First-principles data

r²SCAN+rVV10 gives As2O2S (space group Pmn21) a field gradient Vzz at As of -23.85 10²¹ V/m², an asymmetry η of the gradient at As of 0.38, a quadrupole resonance frequency of ⁷⁵As of 91.79 MHz and a quadrupole coupling of ⁷⁵As of 179.38 MHz.
r²SCAN+rVV10 predicts that AsCl3 (space group P2_12_12_1) has a field gradient Vzz at As of -18.37 10²¹ V/m², an asymmetry η of the gradient at As of 0.04, a quadrupole resonance frequency of ⁷⁵As of 69.1 MHz and a quadrupole coupling of ⁷⁵As of 138.1 MHz.
r²SCAN+rVV10 predicts that As2O3Te2Cl8 (space group I4_1/amd) has a field gradient Vzz at As of -29.10 10²¹ V/m², an asymmetry η of the gradient at As of 0.00, a quadrupole resonance frequency of ⁷⁵As of 109.4 MHz and a quadrupole coupling of ⁷⁵As of 218.8 MHz.
r²SCAN+rVV10 gives SrPdAsP (space group Amm2) a field gradient Vzz at As of 18.32 10²¹ V/m², an asymmetry η of the gradient at As of 0.40, a quadrupole resonance frequency of ⁷⁵As of 70.7 MHz and a quadrupole coupling of ⁷⁵As of 137.8 MHz.